Simulation summary

[PBE+D3(BJ)] antimony sulfide (Sb₂S₃) (space group #166), two-dimensional (2D) nanosheet, 1 layer: ionization potential = 5.81 eV
[PBE0] GaAl₃As₂SbP (space group #6), neutral aluminum monovacancy (next to 3 As and 1 Sb), 32-atom cell (remark: doubtful): net spin moment of the cell = 1 μB